DFT results

Compound  Case  Functional  Remark  Result
interface between Ir₃Mo and a-ZrO₂  -  DFT (r2SCAN)  a learned potential made the glass; this method failed a lab check: effective work function on HfO₂  EWF 4.648 eV
junction between In₀.₅Al₀.₅As₀.₉₃₇₅P₀.₀₆₂₅ and InAs₀.₃₁₂₅P₀.₆₈₇₅ (substrate: InP(001))  -  HSE06 + SOC  -  conduction band offset (InAs₀.₃₁₂₅P₀.₆₈₇₅ relative to In₀.₅Al₀.₅As₀.₉₃₇₅P₀.₀₆₂₅) -0.405 eV; valence band offset (In₀.₅Al₀.₅As₀.₉₃₇₅P₀.₀₆₂₅ relative to InAs₀.₃₁₂₅P₀.₆₈₇₅) -0.045 eV; computed energy gap of In₀.₅Al₀.₅As₀.₉₃₇₅P₀.₀₆₂₅ 1.471 eV; computed energy gap of InAs₀.₃₁₂₅P₀.₆₈₇₅ 1.020 eV
GaN(101̄0) covered by LaIr₂  -  DFT (r2SCAN)  -  interface energy E_int 1.13 J m⁻²
K(110)–Ti-terminated Ti₅Si₃(0001) (Mn5Si3 structure) interface  -  r2SCAN+rVV10  -  work of separation 0.75 J m⁻²; Wad (capped at 2γ_metal) 0.26 J m⁻²; contact angle θ 0 deg; interfacial separation 2.33 angstrom
rhombohedral Ga₂O₃(0001) on hexagonal BN(0001)  -  r2SCAN+rVV10 with HSE06 band edges  -  valence band offset (Ga₂O₃ relative to BN) -0.05 eV; conduction band offset (Ga₂O₃ relative to BN) -0.94 eV
film of K₂O(111) on SnS(100)  -  r2SCAN+rVV10  -  work of separation 0.35 J m⁻²; shortest interatomic distance across the interface 3.37 angstrom; interface dipole -1.37 eV
I4/mmm MoSi2(001) on Ia-3 La2O3(110)  -  r2SCAN+rVV10 with HSE06 band edges  this method failed a lab check: a barrier's change between two metals on one substrate  electron injection barrier 1.79 eV; hole injection barrier 3.12 eV
junction between CdS₀.₃₁₂₅Se₀.₆₈₇₅ and CdSe (substrate: ZnTe(001))  -  HSE06 + SOC  -  conduction band offset (CdSe relative to CdS₀.₃₁₂₅Se₀.₆₈₇₅) -0.025 eV; valence band offset (CdS₀.₃₁₂₅Se₀.₆₈₇₅ relative to CdSe) -0.117 eV; computed energy gap of CdS₀.₃₁₂₅Se₀.₆₈₇₅ 1.523 eV; computed energy gap of CdSe 1.381 eV
film of Th(100) on ScN(100)  -  r2SCAN+rVV10  this method failed a lab check: work of separation  work of separation 1.64 J m⁻²
film of YPd₃(100) on TaNi₂(112)  -  r2SCAN+rVV10  -  work of separation 4.37 J m⁻²; shortest interatomic distance across the interface 2.49 angstrom; work function of YPd₃ minus that of TaNi₂ 1.37 eV
Lu3Si5 on Si(001), with segregated Sr  -  DFT (r2SCAN)  -  interface energy E_int 0.69 J m⁻²
F-43m BeTe(110) on P-4m2 Ga2AsP(112) [zincblende (110)], fit 2  -  r2SCAN+rVV10  not checked against measurements  valence band offset (BeTe relative to Ga₂AsP) 0.05 eV; conduction band offset (BeTe relative to Ga₂AsP) 0.69 eV
Pd(001)–HfO₂(111) (baddeleyite structure) interface  -  r2SCAN+rVV10 with HSE06 band edges  -  electron injection barrier 2.40 eV
CdS(101̄0) covered by Zn  -  r2SCAN with HSE06 band edges  this method failed a lab check: a barrier's change between two contacts on one III–V crystal; this method failed a lab check: a barrier's change between two nitrides or other such compounds on Si or Ge  electron injection barrier 0.25 eV; hole injection barrier 1.92 eV
film of ZrRh₃(100) on hexagonal CuAlO₂(101̄0)  -  r2SCAN+rVV10  -  shortest interatomic distance across the interface 2.11 angstrom; interface dipole 0.12 eV
rhombohedral InSe(0001) on MgSiAs₂(100)  -  r2SCAN+rVV10 with HSE06 band edges  -  valence band offset (InSe relative to MgSiAs₂) -0.52 eV; conduction band offset (InSe relative to MgSiAs₂) -1.15 eV
1L-phosphorene/1L-GeI₂  -  r2SCAN+rVV10 with HSE06 band edges  -  conduction band offset (phosphorene relative to GeI₂) -0.226 eV
junction between AlAs₀.₈₇₅P₀.₁₂₅ and In₀.₅Ga₀.₅P (substrate: GaAs(001))  -  HSE06 + SOC  -  conduction band offset (In₀.₅Ga₀.₅P relative to AlAs₀.₈₇₅P₀.₁₂₅) 0.100 eV; valence band offset (AlAs₀.₈₇₅P₀.₁₂₅ relative to In₀.₅Ga₀.₅P) -0.134 eV; computed energy gap of AlAs₀.₈₇₅P₀.₁₂₅ 1.974 eV; computed energy gap of In₀.₅Ga₀.₅P 1.940 eV
junction between BiInO₃ and Ba₀.₅Sr₀.₅ZrO₃ (substrate: BiInO₃(001))  -  a dielectric-dependent hybrid + SOC  this method failed a lab check: barrier for electrons  conduction band offset (Ba₀.₅Sr₀.₅ZrO₃ relative to BiInO₃) 0.984 eV
S substituting for Ge at the TiGe₂(010)/Ge(001) interface  areal density 1.24 × 10¹⁴ cm⁻²  hybrid DFT (HSE06)  an idealized interface; the same calculation in r2SCAN failed its lab check  ΔΦBn (doped − undoped) 0.01 eV
Fd-3m MgAl2O4(110) on Pm-3m NiAl(110)  -  r2SCAN+rVV10  this method missed its lab check  bulk static εr of the film material along the surface normal 7.88; electronic contribution to the film material's bulk dielectric constant along the normal 2.94
NbC(100)/single-layer BiOI contact  -  r2SCAN+rVV10 with HSE06 band edges  this method failed a lab check: a barrier's change between two contacts, against spectra  hole injection barrier 2.628 eV
film of Ti₂N(110) on Y₂GeO₅(201̄)  -  r2SCAN+rVV10  this method failed a lab check: work of separation  work of separation 2.70 J m⁻²
CdSiAs₂(110) on CdGeAs₂(110), lattice match 3  -  r2SCAN+rVV10  this method missed its lab check  valence band offset (CdSiAs₂ relative to CdGeAs₂) -0.27 eV; conduction band offset (CdSiAs₂ relative to CdGeAs₂) 0.72 eV
film of PtSi(100) on Co₂FeAl(111)  -  r2SCAN+rVV10  -  work of separation 4.70 J m⁻²; shortest interatomic distance across the interface 2.26 angstrom; work function of PtSi minus that of Co₂FeAl 1.09 eV
AlN(101̄0) covered by Ni₃B  -  r2SCAN with HSE06 band edges  this method failed its lab check  electron injection barrier 2.52 eV; hole injection barrier 3.09 eV
film of SrF₂(111) on Mo(110)  -  r2SCAN+rVV10  an idealized interface; this method failed its lab check  frozen-ion A/C of the interface -0.7 m²/F; extra SiO₂-equivalent thickness with electronic screening only -0.2 angstrom
Pm-3m CuAu3(111) on P63/mmc Ho(0001)  -  r2SCAN+rVV10  -  work of separation 3.36 J m⁻²; shortest interatomic distance across the interface 2.80 angstrom; work function of CuAu₃ minus that of Ho 1.92 eV
film of β-MoTe₂(001) on VP(101̄0)  -  r2SCAN+rVV10  -  work of separation 0.65 J m⁻²; shortest interatomic distance across the interface 2.55 angstrom; work function of MoTe₂ minus that of VP -0.20 eV
F-43m CuBr(100) on I-42d ZnGeAs2(100), fit 2  -  r2SCAN+rVV10 with dielectric-dependent hybrid r2SCAN band edges  not checked against measurements  valence band offset (CuBr relative to ZnGeAs₂) -0.59 eV; conduction band offset (CuBr relative to ZnGeAs₂) 1.11 eV
film of NiSi₂(111) on DyH₂(111)  -  r2SCAN+rVV10  -  work of separation 2.96 J m⁻²; shortest interatomic distance across the interface 2.89 angstrom; work function of NiSi₂ minus that of DyH₂ 1.48 eV
largely disordered CaCd on amorphous HfO2 with 7 O/nm² between them  -  DFT (r2SCAN)  a learned potential made the glass  Φm of the separated electrode 3.161 eV